{"formula": "F⁺ fragment ion production via e⁻ + WF₅(NiPr₂) → WF₄(NiPr₂) + F⁺ + 2e⁻ in the gas phase", "xc": "r2SCAN-D4//ωB97X-D3(BJ)", "remark": "not checked against measurements", "thermochemical threshold at 0 K [eV]": 22.31}
{"formula": "gas-phase ion-pair formation e⁻ + Sc(iPr)Cl2 → Sc(iPr)Cl⁺ + Cl⁻ + e⁻", "xc": "B2GP-PLYP-D3(BJ)//ωB97X-D3(BJ)", "remark": "not checked against measurements", "thermochemical threshold at 0 K [eV]": 7.69}
{"formula": "gas-phase ion-pair formation e⁻ + Mo(CO)(NH3) → Mo(NH3)⁻ (as loosely held pieces) + CO⁺ + e⁻", "xc": "CCSD(T)//ωB97X-D3(BJ)", "remark": "not checked against measurements", "thermochemical threshold at 0 K [eV]": 14.61}
{"formula": "gas-phase e⁻ + MoO₂Cl₂(OC4H8) → MoO₂Cl(OC4H8) + Cl⁺ + 2 e⁻", "case": "thf: tetrahydrofuran", "xc": "B2GP-PLYP-D3(BJ)//ωB97X-D3(BJ)", "remark": "not checked against measurements", "thermochemical threshold at 0 K [eV]": 16.50}
{"formula": "gas-phase ion-pair formation e⁻ + Ti(NH2)(NMe2)2 → Ti(NH2)(NMe2)⁻ + NMe2⁺ (rearranged) + e⁻", "xc": "r2SCAN-D4//ωB97X-D3(BJ)", "remark": "not checked against measurements", "thermochemical threshold at 0 K [eV]": 9.22}
{"formula": "the gas-phase dissociative electron attachment e⁻ + WHEt5 → WEt5⁻ (rearranged) + H", "xc": "ωB97M-V//ωB97X-D3(BJ)", "remark": "not checked against measurements", "thermochemical threshold at 0 K [eV]": 1.10}
{"formula": "the gas-phase dissociative electron attachment e⁻ + MnCp(CO)2(NCMe) → MnCp(CO)2⁻ + MeCN", "case": "NCMe: acetonitrile", "xc": "B2GP-PLYP-D3(BJ)//ωB97X-D3(BJ)", "remark": "not checked against measurements; the double hybrid and the other functionals disagree; spin-contaminated", "thermochemical threshold at 0 K [eV]": 1.08}
{"formula": "gas-phase dissociative ionization e⁻ + CoCp(C2Me2) → Co(C2Me2) + Cp⁺ + 2 e⁻", "case": "C2Me2: 2-butyne", "xc": "B2GP-PLYP-D3(BJ)//ωB97X-D3(BJ)", "remark": "not checked against measurements; a ground state's spin is unsure; spin-contaminated", "thermochemical threshold at 0 K [eV]": 12.00}
{"formula": "the gas-phase dissociative ionization e⁻ + BCl(NMe2)2 → BCl(NMe2) + NMe2⁺ (rearranged) + 2 e⁻", "xc": "PBE0-D3(BJ)//ωB97X-D3(BJ)", "remark": "not checked against measurements", "thermochemical threshold at 0 K [eV]": 10.45}
{"formula": "gas-phase ion-pair formation e⁻ + SnF(hmds) → SnF⁻ + hmds⁺ (rearranged) + e⁻", "case": "hmds: bis(trimethylsilyl)amido", "xc": "ωB97M-V//ωB97X-D3(BJ)", "remark": "not checked against measurements", "thermochemical threshold at 0 K [eV]": 8.08}
{"formula": "the gas-phase dissociative electron attachment e⁻ + B(NH2)(NHtBu)2 → B(NH2)(NHtBu) + NHtBu⁻", "xc": "PBE0-D3(BJ)//ωB97X-D3(BJ)", "remark": "not checked against measurements", "thermochemical threshold at 0 K [eV]": 4.14}
{"formula": "gas-phase dissociative electron attachment e⁻ + Ti(MeCp)H3 → TiH3 + MeCp⁻", "xc": "PBE0-D3(BJ)//ωB97X-D3(BJ)", "remark": "not checked against measurements", "thermochemical threshold at 0 K [eV]": 2.31}
{"formula": "gas-phase reaction ScCl₃(pyridine) + e⁻ → ScCl₂(pyridine)⁺ + Cl⁻ + e⁻", "case": "py: pyridine", "xc": "ωB97M-V//ωB97X-D3(BJ)", "remark": "not checked against measurements", "thermochemical threshold at 0 K [eV]": 7.42}
{"formula": "gas-phase dissociative electron attachment e⁻ + CoCp(CO)(NCMe) → Co(CO)(NCMe)⁻ (rearranged) + Cp", "case": "NCMe: acetonitrile", "xc": "PBE0-D3(BJ)//ωB97X-D3(BJ)", "remark": "not checked against measurements; the double hybrid and the other functionals disagree; a ground state's spin is unsure", "thermochemical threshold at 0 K [eV]": 2.02}
{"formula": "the gas-phase dissociative electron attachment e⁻ + PGMEA → CH3OCH2CHCH3⁻ (as loosely held pieces) + OAc", "case": "parent molecule: 1-methoxy-2-propyl acetate", "xc": "CCSD(T)//ωB97X-D3(BJ)", "remark": "not checked against measurements", "thermochemical threshold at 0 K [eV]": 2.70}
{"formula": "gas-phase dissociative ionization e⁻ + InMe(SMe) → InMe + SMe⁺ (rearranged) + 2 e⁻", "xc": "CCSD(T)//ωB97X-D3(BJ)", "remark": "not checked against measurements", "thermochemical threshold at 0 K [eV]": 9.39}